{"compound": "aqueous [CeCl2(OH)(H2O)4]⁺", "system": "pentagonal bipyramidal, singlet", "method": "B3LYP-D4/C-PCM with 12 explicit outer waters", "mean bond length from Ce to Cl [Å]": 2.700, "mean bond length from Ce to hydroxide [Å]": 2.094, "mean bond length from Ce to water [Å]": 2.454, "number of hydrogen bonds donated to the outer waters": 8, "number of hydrogen bonds accepted from the outer waters": 3}